First-principles data

crystal; space group; system; functional; remark; result
ScIn3S6; R32; R32 order with 38% unlike pairs; PET-MAD-S 1.6 (machine-learned potential); -; energy difference ΔE with respect to the R3 ordered configuration -5.793 meV atom⁻¹
Cr7Ga; I4/mmm, #139; -; r2SCAN; doubtful; V/N 13.2 Å3/atom
Nb2IrAl5; C2/m; -; PBEsol; -; lowest optical phonon frequency at Γ (imaginary shown as negative) -44.55 cm^-1
Ru2RhAgAl6; Amm2, #38; -; HSE06; -; ΔH_f -0.73 eV atom⁻¹
CaIrO3; P6322, #182; external pressure of 2 GPa; mBEEF; -; electronic density of states near the Fermi level (within about 0.2 eV) 0.548 states/eV per atom
C4H6N4O3Se2; P-1, #2; -0.8% equibiaxial strain in (100); r²SCAN+D3(BJ); -; "a 5.451 Å; length of lattice vector b 8.789 Å; unit cell dimension c 9.381 Å; mass density 2.509 g/cm³; average nearest-neighbor distance 1.259 Å; min. O–1NN distance 1.234 Å"
PbGeSeO6; P312, #149; uniaxial [0001] strain of +0.75%; HSE06; -; "a 4.905 Å; unit cell dimension c 5.559 Å; mass density 6.520 g/cm³; average nearest-neighbor distance 1.893 Å; min. Pb–1NN distance 2.565 Å; first-shell Pb bond distance (max.) 2.565 Å"
CdHgZn6Te8; Cm, #8; -; r2SCAN; -; V/N 30.2 Å3/atom
Mg3Zn4Te7; Cm, #8; lattice parameters set to Cd3Zn4Te7 values; BEEF-vdW; -; calculated band-gap energy 1.58 eV
YSc4InN6; P3m1, #156; -; MACE-MPA-0 (machine-learned potential); -; V/N 12.3 Å3/atom
Sm2BiO2; I4/mmm, #139; -; PBEsol; -; V/N 21.0 Å3/atom
Mo2W3Ni; Amm2; at 8 GPa; SCAN+rVV10; -; electronic density of states near the Fermi level (within about 0.2 eV) 1.073 states/eV per atom
Ti2CoNi2Si4; P-3m1; -; HSE06; -; V/N 13.7 Å3/atom
BaCuBi; P63/mmc; -; MACE-MPA-0 (machine-learned potential); -; "single-crystal elastic constant C44 23.80 GPa; Hill-averaged Poisson ratio 0.245; polycrystalline longitudinal elastic wave velocity v_l 3.090 km s⁻¹; aggregate shear-wave velocity V_S 1.796 km s⁻¹; Θ_D (elastic) 189.0 K"
PtNi7Ge4; P-3m1, #164; -; TASK; -; electronic density of states near the Fermi level (within about 0.4 eV) 0.497 states/eV per atom
Pb4S3Te; C2/m; +0.75% uniaxial strain along [100]; PBEsol; -; "strain energy 0.226 meV atom⁻¹; tension-positive uniaxial stress 0.372 GPa"
TaMnNiRh; I-4m2, #119; uniaxial [001] strain of -0.75%; PET-OMat-S (machine-learned potential); -; "strain energy 0.382 meV atom⁻¹; tension-positive uniaxial stress -1.153 GPa"
Hf3Zr3CoSb2; P-62m, #189; -; HSE06; -; electronic density of states near the Fermi level (within about 0.2 eV) 0.487 states/eV per atom
YSc4N5; R-3m, #166; -; MACE-MPA-0 (machine-learned potential); -; ΔH_f -1.88 eV atom⁻¹
Sn4C2TeSe; P-6m2; at 3 GPa; HSE06; -; V/N 19.4 Å3/atom
MgCo2; Fd-3m, #227; -; LAK; doubtful: it includes the strain energy of another functional's geometry; ΔH_f 0.01 eV atom⁻¹
V5Ru4Co; P4/mmm, #123; -1.5% equibiaxial strain in (001); r2SCAN; -; net magnetization 0.53 μB per atom
BaCaMn4As4; Pm, #6; -1% equibiaxial strain in (001); HSE06; doubtful: the result may have an error that comes from the set-up or the analysis; net magnetization 0.02 μB per atom
Cd2BiSbO6; R-3; -; GW (G₀W₀@r²SCAN); -; "calculated direct gap E_g,dir 3.189 eV; optical transition energy (median) 7.893 eV"
Sr3In2O6; I4/mmm, #139; -; LAK; -; directionally averaged hole effective mass (harmonic mean) 0.903 m0
Na2MnSnO4; P2/m; spins alternating (010) planes; HSE06; -; maximum local spin moment 4.563 μ_B
TiSn4C5; P3m1, #156; -; r2SCAN; -; "directionally averaged hole effective mass (harmonic mean) 0.443 m0; optical transition energy (median) 4.788 eV"
Ag5Pt2; I4/mmm; -; MACE-MPA-0 (machine-learned potential); -; "Hill shear modulus 38.14 GPa; E_Hill 102.5 GPa; single-crystal elastic constant C11 194.4 GPa; single-crystal elastic constant C12 52.60 GPa; single-crystal elastic constant C13 90.38 GPa; single-crystal elastic constant C33 132.1 GPa"
CsRb2AsO4; I-42m, #121; -; HSE06+BSE; -; "exciton binding energy (lowest direct state) 1.004 eV; refractive index n at 589 nm with electron-hole interaction 1.734"
Co2HfSi2; I4/mmm, #139; uniaxially strained by +3% along [110], zero transverse strain; HSE06; -; electronic density of states near the Fermi level (within about 0.2 eV) 0.295 states/eV per atom
ZnGa2SiO6; P-6m2, #187; -; PBEsol; doubtful: it includes the strain energy of another functional's geometry; ΔH_f -1.80 eV atom⁻¹
Mg2Sb2O7; C2/m; -; SevenNet-0 (machine-learned potential); -; lowest optical phonon frequency at Γ (imaginary shown as negative) 18.65 cm^-1